r²SCAN run on CsAsCl₄ [P2₁] finished: formation enthalpy = -1.33 eV per atom
r2SCAN+rVV10 run on beta1-Ni₃Si finished: formation enthalpy = -0.45 eV per atom; vs experiment: formation enthalpy -149.1 kJ/mol (298 K)
r2SCAN+rVV10 run on Cs₂GeTe₃ [C2/m] finished: formation enthalpy = -0.80 eV per atom
r²SCAN run on Y₅Ni₂Sb [I4/mcm] finished: formation enthalpy = -0.56 eV per atom
r²SCAN run on tetrataenite (FeNi) finished: formation enthalpy = -0.10 eV per atom
r2SCANh run on Bi2Te4O11 [C2/c] finished: formation enthalpy = -1.14 eV per atom
r²SCAN run on Ba₂MgO₃ [C2/c] finished: formation enthalpy = -2.80 eV per atom
r²SCAN run on ErNi₅B₂ [Immm] finished: formation enthalpy = -0.46 eV per atom
r²SCAN run on La₂ScAl₃ [R3̄m] finished: formation enthalpy = -0.47 eV per atom
r²SCAN run on Rb₃Se₅ [P1] finished: formation enthalpy = -0.86 eV per atom
r²SCAN run on Na₃HgF₇ [Cm] finished: formation enthalpy = -2.08 eV per atom
r²SCAN run on ordered Hf₀.₇₅Ti₀.₂₅O₂ [I4̄2m] finished: formation enthalpy = -3.65 eV per atom
r2SCAN+rVV10 run on MgSb₄Te₇ [P3̄m1] finished: formation enthalpy = -0.27 eV per atom
optB86b-vdW run on PtTe [R-3m] finished: formation enthalpy = -0.31 eV per atom
r²SCAN run on La₂MgMnO₆ [R3̄] finished: formation enthalpy = -3.19 eV per atom
r2SCAN+rVV10 run on PuBi₂ [Cmcm] finished: formation enthalpy = -0.56 eV per atom; vs experiment: PuBi2 (phase not stated): formation enthalpy -126 kJ/mol (298 K)